C-segregated Σ5(210) boundary in Rh (interstitial position 1) by LDA (VASP, on a learned potential's structure, mesh ang: 32) -> segregation energy per defect -0.42 eV, boundary energy 1.28 J/m²
Ir Σ11(113) grain boundary with Si substituted at the tight site by r2SCAN (our DFT code, on a learned potential's structure, grain ang: 16, mesh ang: 40, relaxed ang: 11) -> segregation energy per defect -0.37 eV
Ir Σ3(111) grain boundary with P substituted at the loose site (3× supercell) by r2SCAN meta-GGA -> segregation energy per defect -0.3 eV, boundary energy -0.0700 J/m², excess volume 0.715 Å
Se for Si in plane 3 (site 2, with 1 Ge and 3 Si as neighbours) at a contact of amorphous Ti0.50(Si,Ge)0.50 on Si0.5Ge0.5, sample 13 by r2SCAN meta-GGA -> volume added by the dopant 8.68 Å³, energy left once the dopant is taken out 0.00095 eV, volume change left once the dopant is taken out, in size 0.096 Å³
a Σ3(111) grain boundary in Mo with S in hole 1 and S in hole 3 by r2SCAN (VASP, on a learned potential's structure, cutoff ev: 450, mesh ang: 32, semicore: True) -> segregation energy per defect -2.18 eV
P for Si in plane 3 (site 1, with 4 Si as neighbours) at a contact of amorphous Ti0.33Si0.67 on Si, sample 4 by a tunnelling model on HSE06 + SOC -> log10 of the contact resistivity in Ω cm² -9.45
O on Co(0001) by the mean of r2SCAN and BEEF-vdW -> O adsorption energy at 1/4 ML -2.59 eV, O adsorption energy from 1/4 to 1/2 ML -1.70 eV, O adsorption energy from 1/2 to 1 ML -0.84 eV, change in work function at 1/4 ML 0.69 eV, upright O vibration at 1/4 ML 503 cm⁻¹, energy of swapping the top two layers under oxygen 0.00 eV/atom
oxygen on Ni(111) at +1% strain by the mean of r2SCAN and BEEF-vdW -> O adsorption energy at 1/4 ML -2.42 eV, change in work function at 1/4 ML 0.92 eV, energy of swapping the top two layers under oxygen 0.00 eV/atom
the insertion of BCl into H3Si-GeH3 by CCSD(T) at the basis limit -> insertion barrier 57.58 kJ/mol, reaction energy -207.87 kJ/mol, singlet-triplet gap of the attacker 247.59 kJ/mol
a-Ti0.50Si0.50/Si interface model 11 with Al_Si in plane 3 (site 1, 4 Si in the first shell) by r2SCAN (our DFT code, unrelaxed) -> segregation energy from the bulk -0.64 eV, shift of the electron barrier 0.285 eV
Pb hopping along Si¹⁺-O-Si⁴⁺ at a Si(110)/SiO2 interface, model A (across 28: Si-O-Si 150°) by HSE06 (CP2K, on relaxed structures, arrangements: 3) -> energy change in the hop 0.880 eV
Σ11(113) GB in Cu with interstitial S (site 2) and substitutional O (compressed site) in a 2× supercell by r2SCAN (our DFT code, on a learned potential's structure, coarse mesh) -> segregation energy per defect -0.35 eV, boundary energy -0.17 J/m²
O2 on an O-precovered, W(110)-supported Mo monolayer (3/8 ML O, adjacent to the pair) by HSE06 (our DFT code) -> O2 dissociation barrier 0.10 eV, O2 dissociative adsorption energy -7.30 eV, work function before O2 arrives 5.05 eV
Σ3 twist (110) tungsten grain boundary with O substituting for W at the site of small atomic volume by r2SCAN (our DFT code, on a learned potential's structure) -> specific resistance 1.776 fΩ m²
insertion of SiHCl into the FH2Si–NH2 bond by CCSD(T) (PySCF, basis: cc-pV(T+d)Z) -> insertion barrier -20.08 kJ/mol
atomic oxygen on the Ir monolayer supported on Os(0001) by r2SCAN (our DFT code, four layers) -> O adsorption energy from 1/2 to 1 ML -0.48 eV